DFT results

Task: estimate the r²SCAN result for K₂ZnO₂ (Ibam, No. 72).
Answer: depth of the self-trapped hole's level 1.19 eV and hole self-trapping energy 0.467 eV

Task: estimate the HSE result for In2AsP (P-4m2).
Answer: theoretical least direct gap 0.82 eV and theoretical band gap with spin-orbit coupling 0.73 eV

Q: What does r2SCAN+rVV10 give for Sr3(BO3)2 (R-3c)?
A: The formation energy is -3.1 eV/atom.

Task: estimate the r2SCAN+rVV10 result for AgAsS (Pnma, No. 62).
Answer: elongation of the equilibrium shape 1.11, flatness of the equilibrium shape 1.04, share of the equilibrium shape on its main form of face 23 %, mean surface energy of the equilibrium shape 0.504 J/m² and formation energy of a 5 nm particle -0.007 eV per atom

Q: What does r²SCAN give for ErCoGa (Pnma, No. 62) (remark: 4f moments left out)?
A: The magnetic moment is 0.0 μB/atom.

Task: estimate the r²SCAN result for Zr₆Rh₇Al₁₆ (Fm3̄m, No. 225).
Answer: density 6.11 g/cm³, energy above competing phases -17 meV/atom, cohesive energy 5.37 eV/atom and states at Fermi level 0.49 per eV per atom

Task: estimate the HSE result for InAsS₄ (I4̄, No. 82).
Answer: theoretical band gap 2.9 eV

Q: What does r²SCAN give for the (112) surface of YCoGa5 (P4/mmm) (remark: on (112), with the saddle 0.01 eV below the gas)?
A: The barrier to splitting gaseous H2O in r2SCAN is 0.00 eV.

Task: estimate the r²SCAN result for a (112̄0)-oriented surface of Ba₃SeO₆ (R3̄, No. 148) (remark: about 1.2 eV less on a face of like energy).
Answer: semilocal electron affinity 1.84 eV and semilocal ionisation energy 5.47 eV

Task: estimate the r²SCAN result for CdIn₂SnO₆ (R3, No. 146).
Answer: magnetic moment 0.0 μB/atom

Q: What does RPBE give for a (0001)-oriented surface of ScFeGe (P6̄2m, No. 189) (slab: large)?
A: The adsorption energy of O by RPBE is -3.256 eV.

Task: estimate the r²SCAN result for Ta₁₆SnC₈As₇ (P6̄m2, No. 187).
Answer: density 13.11 g/cm³, energy above competing phases 48 meV/atom, cohesive energy 7.22 eV/atom and states at Fermi level 0.31 per eV per atom

Q: What does r²SCAN give for Ga4TiO8 (C2/m)?
A: The electronic permittivity is 4.10, the lowest optical vibration at Γ is 65 cm⁻¹ and the highest vibration at Γ, with the longitudinal shift is 802 cm⁻¹.

Task: estimate the r2SCAN+U result for ZnFe2V3O11 (P-1).
Answer: magnetic moment 0.0 μB/atom

Q: What does r²SCAN give for the (111) surface of Ti7Al24Sb (P4/mmm)?
A: The surface energy is 1.3 J/m2.

Q: What does r2SCAN+rVV10 give for a (102)-oriented surface of chalcopyrite MgGeSb₂?
A: The surface energy is 0.6 J/m2.